Task: estimate the optPBE-vdW result for monoclinic Mg<sub>2</sub>CaI<sub>6</sub> (C2/m, no. 12).
Answer: E<sub>form</sub> -1.60 eV atom⁻¹

Q: What does PBEsol+D3(BJ) give for monoclinic AuSbO<sub>4</sub> (C2/c, no. 15) (remark: doubtful)?
A: The effective mass of electrons is 2.87 m_e.